Calculated properties

Compound & System & Theory & Remark & Sn effective coordination number & Maximum tin offset with respect to its site in the ideal structure [Å] & Maximum oxygen offset with respect to its site in the ideal structure [Å] \\
\hline
rutile TiO2 with 1 Sn for Ti in 8 formula units & (110) film at 0% biaxial strain, space group C2/m & r2SCAN+rVV10 & not checked against measurements & 6 & 0.00 & 0.09 \\